formula & symmetry & system & functional & remark & result \\
\hline
Cs2 I6 Li1 Y1 & Fm-3m, cubic & ε = +2% along [110], all other strain components zero & PBEsol & doubtful & harmonic average of the effective mass of holes over crystal directions 0.857 mₑ \\
Au2 Bi2 Sb1 Sn1 & Cm, monoclinic & pressurized to 4 GPa & HISS+SOC & doubtful: the k-mesh, or the interpolation on it, may be too coarse & electronic DOS in a window of about ±0.2 eV centered on the Fermi energy 0.329 states/eV per atom \\